First-principles data

1. hydroxylated α-cristobalite SiO2(101) (single silanols, 4.9 OH/nm²), C atom (in C9H24N3Zr; bonded to 3 H and C; one of 3 alike) of the adsorbed product of the step O-H* + Zr(NEtMe)4 → O-Zr(NEtMe)3* + HNEtMe, coverage 0.61 per nm²: HSE06 ΔSCF on r²SCAN+rVV10 geometries (remark: its lab check passed, but had no case like this; the product may have lower forms) C 1s BE (vs. E_vac of the adsorbate-free surface, one-point calibration to experiment) 290.08 eV
2. (2×2)-O_hcp/Ru(0001) at θ_O = 0.25, C atom (bonded to 3 H and S) of intact adsorbed MeSH, coverage 0.99 per nm²: PBEsol ΔSCF on r²SCAN+rVV10 geometries (remark: its lab check passed, but had no case like this) BE(C 1s) relative to the Fermi edge with single-line experimental calibration 284.76 eV
3. F-terminated m-HfO2(-111) (18.3 F nm⁻²), C atom (bonded to O and 2 C; one of 2 alike) of intact adsorbed acetylacetone (enol), coverage 0.76 per nm²: r²SCAN ΔSCF on r²SCAN+rVV10 geometries (remark: its lab check passed, but had no case like this; the surface is metastable, as it has a lower form; a bond of the surface opens) C 1s BE (vs. E_vac of the adsorbate-free surface, one-point calibration to experiment) 294.84 eV
4. hydroxylated α-Al2O3(0001) slab carrying 15.3 bridging OH groups per square nanometer of surface, C atom (in C10H14IrO4; bonded to H and 2 C; C-C 1.40 Å) of the adsorbed product of the step O-H* + Ir(acac)3 → O-Ir(acac)2* + Hacac, coverage 0.73 per nm²: PBEsol ΔSCF on r²SCAN+rVV10 geometries (remark: its lab check passed, but had no case like this; the product may have lower forms) C 1s BE (vs. E_vac of the adsorbate-free surface, one-point calibration to experiment) 288.59 eV